[PET-OMat-S (machine-learned potential)] silver mercury aluminum selenide (AgHg2AlSe4) (I-42m): G_VRH = 15.85 GPa, polycrystalline Young's modulus (Hill) = 42.62 GPa, single-crystal elastic constant C11 = 59.43 GPa, single-crystal elastic constant C12 = 39.96 GPa, single-crystal elastic constant C13 = 39.36 GPa, single-crystal elastic constant C33 = 55.26 GPa
[MACE-MPA-0 (machine-learned potential)] CrNi2In (Pm-3m): heat of formation = 0.05 eV atom⁻¹
[HISS] Mn-Pt-Cu compound MnPtCu2 (P4/mmm), external pressure of 7.5 GPa: mean density of states in a window of roughly ±0.2 eV centred on E_F = 0.145 states/eV per atom, spin polarization near the Fermi level = -4.80 %, largest on-site spin moment = 4.382 Bohr magnetons
[HSEsol] PbSnMgSe3 (I4mm): volume = 25.5 Å³/atom
[GW (G₀W₀@r2SCAN)] lithium tantalum sulfide (LiTaS3) (Pnma), under biaxial strain of +3% in the (010) plane, other dimensions fixed: calculated smallest direct gap = 2.035 eV
[vdW-DF-cx] Ba3Sc2HfO9 (P-3m1), +0.5% biaxial strain in the (0001) plane: volume = 14.5 Å³/atom
[rev-vdW-DF2] Ir-Sn compound Ir7Sn (Fm-3m): polycrystalline transverse sound velocity = 2.924 km/s, Debye temperature from elastic wave velocities = 392.7 K
[BLYP] strontium vanadium fluoride (SrVF6) (R-3m): magnetic moment = 0.12 μB per atom
[vdW-DF-cx] Pt2In3 (P-3m1), -3% uniaxial strain along [0001]: volume = 20.2 Å³/atom
[r2SCAN+rVV10] calcium chromium phosphide (Ca2CrP3) (P-1), (001) plane strained biaxially by -2%: calculated E_g = 0.00 eV
[Stillinger-Weber (force field)] Cd2Hg4Se3Te3 (P3m1): softest optical mode frequency at q = 0 (negative if unstable) = 21.77 cm-1
[r²SCAN] Ag9Li (P4/m), on the lattice of Ag9Cu: average nearest-neighbour interatomic distance = 2.852 angstrom, average of the 12 shortest interatomic distances from the Li site = 2.853 angstrom